DFT results

HSE06 gives Hg on Al's site in wurtzite AlN (P63mc) (charge 0, spin 1/2, about C3v symmetry, nucleus: Al with 4 N at 1.89 to 1.90 Å, 2.78 Å from the atom with the most spin) (remark: the isotropic part lacks core polarization) a smallest-magnitude principal component of A(²⁷Al) of 3.26 MHz, an intermediate-magnitude principal value of the ²⁷Al hyperfine tensor of 3.26 MHz and a ²⁷Al principal hyperfine constant A<sub>ii</sub> (largest in magnitude) of 4.24 MHz.
HSE06 predicts that a sodium-for-aluminum substitution in corundum (alumina) (charge -1, spin 1/2, about C1 symmetry, nucleus: Al with 6 O at 1.86 to 1.97 Å, 2.92 Å from the atom with the most spin) (remark: the isotropic part lacks core polarization) has a smallest-magnitude principal component of A(²⁷Al) of -5.23 MHz, an intermediate-magnitude principal value of the ²⁷Al hyperfine tensor of -6.97 MHz and a ²⁷Al principal hyperfine constant A<sub>ii</sub> (largest in magnitude) of -7.59 MHz.